DFT results

compound & symmetry & functional & remark & result \\
\hline
CaFeVP4O14 & P1 & r²SCAN+U and HSE06 & signs depend on the cell's orientation & piezo constant e11 0.02 C/m²; piezo constant e12 -0.15 C/m²; piezo constant e13 0.21 C/m²; piezo constant e14 -0.02 C/m²; piezo constant e15 -0.14 C/m²; piezo constant e16 0.15 C/m² \\
BiAlPd2Zr2 & I-42d & DFT (r2SCAN) & signs depend on the cell's orientation & piezo constant e14 -0.17 C/m²; piezo constant e36 -0.09 C/m² \\
Mg3Ti2O7 & Cmc21 & DFT (r2SCAN) & signs depend on the cell's orientation & piezo constant e15 0.95 C/m²; piezo constant e24 3.36 C/m²; piezo constant e31 0.08 C/m²; piezo constant e32 1.63 C/m²; piezo constant e33 2.41 C/m² \\
La4As2O4S5 & P1 & DFT (r2SCAN) & signs depend on the cell's orientation & piezo constant e21 -0.03 C/m²; piezo constant e22 -0.21 C/m²; piezo constant e23 -0.05 C/m²; piezo constant e24 0.10 C/m²; piezo constant e25 -0.12 C/m²; piezo constant e26 0.05 C/m² \\
ZnSe & P63mc & DFT (r2SCAN) & signs depend on the cell's orientation & piezo constant e15 -0.01 C/m²; piezo constant e31 -0.02 C/m²; piezo constant e33 0.01 C/m² \\
Pb3Zn3WO14P2 & P321 & DFT (r2SCAN) & signs depend on the cell's orientation & piezo constant e11 0.60 C/m²; piezo constant e14 -0.05 C/m² \\
MoCrLaCaO6 & Pc & r²SCAN+U and HSE06 & signs depend on the cell's orientation & piezo constant e31 -0.06 C/m²; piezo constant e32 -0.04 C/m²; piezo constant e33 0.05 C/m²; piezo constant e35 0.04 C/m² \\
Ca2BiSbO6 & R3 & DFT (r2SCAN) & signs depend on the cell's orientation & piezo constant e11 0.07 C/m²; piezo constant e14 0.22 C/m²; piezo constant e15 0.79 C/m²; piezo constant e22 0.08 C/m²; piezo constant e31 0.23 C/m²; piezo constant e33 2.36 C/m² \\
In2ScBiO6 & R3 & DFT (r2SCAN) & signs depend on the cell's orientation & piezo constant e11 -0.22 C/m²; piezo constant e14 -0.30 C/m²; piezo constant e15 0.24 C/m²; piezo constant e22 -0.16 C/m²; piezo constant e31 -1.01 C/m²; piezo constant e33 0.27 C/m² \\
TiP2S6 & Fdd2 & DFT (r2SCAN) & signs depend on the cell's orientation & piezo constant e15 -0.03 C/m²; piezo constant e24 0.07 C/m²; piezo constant e31 0.07 C/m²; piezo constant e32 0.10 C/m²; piezo constant e33 0.19 C/m² \\
AlSiAsS & P3m1 & r²SCAN+rVV10 and r²SCAN & signs depend on the cell's orientation & piezo constant e15 0.04 C/m²; piezo constant e22 0.04 C/m²; piezo constant e31 -0.02 C/m²; piezo constant e33 0.10 C/m² \\
K3SbTe3 & P213 & r²SCAN+rVV10 and r²SCAN & signs depend on the cell's orientation & piezo constant e14 -0.01 C/m² \\
SnSb2Se5 & P1 & r²SCAN+rVV10 and r²SCAN & signs depend on the cell's orientation & piezo constant e31 -0.06 C/m²; piezo constant e32 0.17 C/m²; piezo constant e33 0.28 C/m²; piezo constant e34 -0.02 C/m²; piezo constant e35 -0.10 C/m²; piezo constant e36 0.15 C/m² \\
CH5FO4PSc & P212121 & r²SCAN+rVV10 and r²SCAN & signs depend on the cell's orientation & piezo constant e14 -0.06 C/m²; piezo constant e25 -0.14 C/m²; piezo constant e36 -0.11 C/m² \\
Ca4ZnO5 & I4 & DFT (r2SCAN) & signs depend on the cell's orientation & piezo constant e14 0.05 C/m²; piezo constant e15 -0.12 C/m²; piezo constant e31 -0.03 C/m²; piezo constant e33 -1.26 C/m² \\
ZnGa2TeS3 & P1 & DFT (r2SCAN) & signs depend on the cell's orientation & piezo constant e21 0.05 C/m²; piezo constant e22 0.05 C/m²; piezo constant e23 0.02 C/m²; piezo constant e24 -0.02 C/m²; piezo constant e25 -0.05 C/m²; piezo constant e26 0.03 C/m² \\
Sr3Ba3Sb4As2 & P-62m & r²SCAN+rVV10 and r²SCAN & signs depend on the cell's orientation & piezo constant e11 -0.08 C/m² \\
Al2ZnS4 & I-42m & DFT (r2SCAN) & signs depend on the cell's orientation & piezo constant e14 -0.13 C/m²; piezo constant e36 -0.18 C/m² \\
BeCdTe2 & Pna21 & r²SCAN+rVV10 and r²SCAN & signs depend on the cell's orientation & piezo constant e15 0.06 C/m²; piezo constant e24 0.04 C/m²; piezo constant e31 0.05 C/m²; piezo constant e32 0.05 C/m²; piezo constant e33 0.00 C/m² \\
AsOF & Cc & r²SCAN+rVV10 and r²SCAN & signs depend on the cell's orientation & piezo constant e31 -0.01 C/m²; piezo constant e32 -0.04 C/m²; piezo constant e33 0.59 C/m²; piezo constant e35 -0.22 C/m² \\
Ag3SbSe2S2 & C2 & r²SCAN+rVV10 and r²SCAN & signs depend on the cell's orientation & piezo constant e14 -0.14 C/m²; piezo constant e16 0.18 C/m²; piezo constant e21 0.34 C/m²; piezo constant e22 0.32 C/m²; piezo constant e23 -0.16 C/m²; piezo constant e25 -0.12 C/m² \\
Na5Gd4Si4O16F & I-4 & r²SCAN and HSE06 & signs depend on the cell's orientation & piezo constant e14 -0.07 C/m²; piezo constant e15 -0.01 C/m²; piezo constant e31 -0.20 C/m²; piezo constant e36 -0.20 C/m² \\
Ba2MnSe2F2 & P-4m2 & r²SCAN and HSE06 & signs depend on the cell's orientation & piezo constant e15 0.07 C/m²; piezo constant e31 0.11 C/m² \\
MnTiVSe2S2 & Cm & r²SCAN and PBEsol+U & signs depend on the cell's orientation & piezo constant e31 -0.03 C/m²; piezo constant e32 0.11 C/m²; piezo constant e33 -0.31 C/m²; piezo constant e35 -0.15 C/m² \\